Computed values

Calculations on FeIr4In3 intermetallic [P4/mmm] (+2.4% biaxial strain in the (001) plane) with MACE-MPA-0 (machine-learned potential) yield an energy relative to the unstrained cell of 1.943 meV/atom and a mean in-plane stress, positive in tension of 0.553 GPa.
With PET-OMat-S+D3(BJ) (machine-learned potential), we obtain for Sn4PdNiOs2Ta4 [I-4] (-1.5% biaxial strain in the (001) plane) an energy relative to the unstrained cell of 6.834 meV/atom and a mean in-plane stress, positive in tension of -3.830 GPa.